Computed values

Within PBEsol, a neutral B interstitial in RuB2 [Pmmn] (24-atom cell, Ru-rich) is found to have an E_form of 3.30 eV.
A neutral W-on-Te antisite (next to 3 W) in NbWTe4 [P-6m2] (24-atom cell, from the pure elements) was studied in r2SCAN+rVV10 (remark: doubtful: it includes the strain energy of another functional's geometry), where its E_form equals 4.35 eV.
V_Zn (q = 0) (site 1 of 3) in Zn₃MgO₄ [P3m1] (32-atom host supercell, chemical potentials taken from the elemental phases) was studied in PBE, where its E_form equals 5.35 eV.
V_Sn (q = 0) in SnSiGe₂ [R3m] (28-atom host supercell, chemical potentials taken from the elemental phases) was studied in PBEsol, where its E_form equals 1.81 eV.
Within PBEsol, V_Se (q = 0) (next to 3 Mg and 1 Zn) in ZnMgSe₂ [R3m] (28-atom host supercell, chemical potentials taken from the elemental phases) is found to have an E_form of 3.48 eV.
Within PBE, Pb_Te (q = 0) in CdPbTe₂ [R-3m] (28-atom host supercell, chemical potentials taken from the elemental phases) is found to have an E_form of 1.58 eV.
V_Cl (q = 0) (site 2 of 2) in Na₄K₄AsPCl₂ [Pm] (24-atom host supercell, chemical potentials taken from the elemental phases) was studied in PBEsol, where its E_form equals 3.95 eV.
Ti_Hf (q = 0) in TiHfN [Cmmm] (24-atom host supercell, chemical potentials taken from the elemental phases) was studied in PET-OMat-S (machine-learned potential), where its E_form equals 0.11 eV.
Al_P (q = 0) in Al₂PAs [P-4m2] (32-atom host supercell, chemical potentials taken from the elemental phases) was studied in WC (remark: doubtful: it includes the strain energy of another functional's geometry), where its E_form equals 4.03 eV.
Within PET-OMat-S (machine-learned potential), V_Si (q = 0) (site 1 of 8) in PtTiSi₂ [Pm] (32-atom host supercell, chemical potentials taken from the elemental phases) is found to have an E_form of 1.73 eV.
V_Ti (q = 0) in Ru₂NbTi [P4/mmm] (32-atom host supercell, chemical potentials taken from the elemental phases) was studied in LDA (remark: doubtful: it includes the strain energy of another functional's geometry), where its E_form equals 2.43 eV.
V_Al (q = 0) (next to 11 Al, 2 Cu, 1 Pt and 1 Ru) in Al₈Cu₂PtRu [C222] (36-atom host supercell, chemical potentials taken from the elemental phases) was studied in rSCAN (remark: doubtful: it includes the strain energy of another functional's geometry), where its E_form equals 1.47 eV.